Computed values

monoclinic ZrO₂, tantalum-for-zirconium substitution paired with an aluminum-for-zirconium substitution, q = 0 by r2SCAN meta-GGA (remark: such values missed their lab check) → O 1s E_B(defective) − E_B(pristine) in the initial-state picture for an atom 3.0 Å from the defect centre -0.30 eV, initial-state O 1s core-level binding-energy shift relative to the perfect crystal (single atom 3.1 Å from the defect center, lower value of the 2 inequivalent sites at that distance) -0.21 eV, initial-state O 1s core-level binding energy shift relative to the pristine crystal for an atom 3.1 Å from the defect center (higher value of 2 inequivalent site types at that distance) 0.33 eV, O 1s E_B(defective) − E_B(pristine) in the initial-state picture for an atom 3.2 Å from the defect centre 0.12 eV, O 1s E_B(defective) − E_B(pristine) in the initial-state picture for an atom 3.7 Å from the defect centre -0.19 eV, O 1s E_B(defective) − E_B(pristine) in the initial-state picture for an atom 3.8 Å from the defect centre 0.18 eV